Compound & Symmetry & Theory & Result \\
\hline
Bi8Sc7Ir(BO3)16 & R-3 & DFT-r2SCAN & net magnetic moment μ 0.00 μB/atom \\
hexagonal Hf12HgTl2Pb4B6Bi3 & P-6m2, #187 & r²SCAN+rVV10 & equilibrium crystal shape (ECS) elongation 1; equilibrium crystal shape (ECS) flatness 4.24; Wulff area fraction of the main facet family 70 %; average surface energy of the equilibrium crystal shape 0.75 J m-2; formation energy of a 5 nm nanoparticle -0.317 eV atom⁻¹ \\
NaMg8Hg22RuSe32 & Cmm2 & DFT-HSE06 & theoretical E_gap 0.65 eV \\
tetragonal ThTiO4 & I4_1/amd, #141 & DFT-r2SCAN & cell volume per atom 14.9 A^3/atom \\